{"formula": "Rh5Ga2Si", "sg": "Pbam, no. 55", "xc": "DFT (r2SCAN)", "states at the Fermi level per eV per atom of its element (Rh 4d)": 0.59, "states at the Fermi level per eV per atom of its element (Ga 4s)": 0.017, "states at the Fermi level per eV per atom of its element (Ga 4p)": 0.052, "states at the Fermi level per eV per atom of its element (Si 3p)": 0.094}